r2SCAN meta-GGA predicts that a neutral S vacancy in SnNi3S2Se2 (C2) (32-atom cell) (remark: doubtful: the result may have an error that comes from the set-up or the analysis) has a mean outward shift of the defect site's first shell of neighbours of 0.129 Å.
r2SCAN meta-GGA predicts that a Zr_{Hf}^{0} center (next to 6 N) in Zr3Hf2C2N3 (Cm) (30-atom supercell) has a mean outward shift of the defect site's first shell of neighbours of 0.040 Å and a largest shift of a host atom of 0.045 Å.
r2SCAN meta-GGA predicts that a v_{O}^{0} center (site 3 of 4) in SnV3O8 (P2) (24-atom supercell) has a mean outward shift of the defect site's first shell of neighbours of 0.190 Å and a largest shift of a host atom of 0.230 Å.
r2SCAN meta-GGA gives a neutral Sc vacancy in Sc4Sn3 (I-43d) (28-atom cell) a mean outward shift of the defect site's first shell of neighbours of -0.051 Å and a largest shift of a host atom of 0.215 Å.
DFT (PBEsol) gives a V_{Al}^{0} center (site 2 of 3) in Al6PAs5 (P-4m2) (48-atom supercell) (remark: doubtful: the cell, or its vacuum, may be too small for this result) a mean outward shift of the defect site's first shell of neighbours of 0.247 Å and a largest shift of a host atom of 0.749 Å.
r2SCAN meta-GGA gives a V_{Al}^{0} center in AlZn (P4/nmm) (32-atom supercell) a mean outward shift of the defect site's first shell of neighbours of -0.047 Å and a largest shift of a host atom of 0.070 Å.
r2SCAN meta-GGA gives a neutral Si vacancy (site 3 of 8) in SnSi2 (Pm) (24-atom cell) a mean outward shift of the defect site's first shell of neighbours of -0.134 Å and a largest shift of a host atom of 0.424 Å.
r2SCAN meta-GGA predicts that a V_{Zr}^{0} center in AlZr4As (P4/mcc) (24-atom supercell) has a mean outward shift of the defect site's first shell of neighbours of -0.105 Å and a largest shift of a host atom of 0.200 Å.
r2SCAN meta-GGA predicts that a K_{Na}^{0} center in Mg2NaKP2 (P4mm) (24-atom supercell) has a mean outward shift of the defect site's first shell of neighbours of 0.016 Å and a largest shift of a host atom of 0.052 Å.
r2SCAN meta-GGA predicts that a V_{Mg}^{0} center in NiAs-type MgSe (P63/mmc) (36-atom supercell) has a mean outward shift of the defect site's first shell of neighbours of 0.038 Å and a largest shift of a host atom of 0.157 Å.
DFT (PBEsol) predicts that a V_{Si}^{0} center in Pd7Sr3Si2 (C2/m) (36-atom supercell) has a mean outward shift of the defect site's first shell of neighbours of -0.052 Å and a largest shift of a host atom of 0.100 Å.
r2SCAN meta-GGA gives a V_{I}^{0} center (site 2 of 2) in GaCuCl2I2 (P1) (36-atom supercell) a mean outward shift of the defect site's first shell of neighbours of 0.388 Å and a largest shift of a host atom of 0.985 Å.